Computed values

We ran DFT (r2SCAN) on HfTa<sub>2</sub>W<sub>4</sub> (P6<sub>3</sub>/mmc, No. 194) and found that its calculated band gap E<sub>g</sub> is 0.00 eV.
We ran hybrid DFT (HSE06) on GeS2 (P42/nmc) and found that its calculated band gap E<sub>g</sub> is 2.25 eV. Experiment gives GeS2 (phase not stated) a band gap of 3.4 eV.